Simulation summary

SbNbO4 in P21/c
functional: PBEsol
total (electronic + ionic) dielectric constant: 37.0

CaTiO3 in P4mm
functional: r2SCAN
remark: doubtful: two programs disagree under PBEsol
total (electronic + ionic) dielectric constant: 44.7
observed: CaTiO3 (Pnma): static permittivity 160 (ceramic, microwave frequency)

HT-lithium cobalt oxide, +3% biaxial strain in the (0001) plane
functional: PBE
remark: doubtful
total (electronic + ionic) dielectric constant: 20.2

Mg$_{2}$GeSiN$_{4}$ in I$\bar{4}$
functional: PBEsol
total (electronic + ionic) dielectric constant: 9.1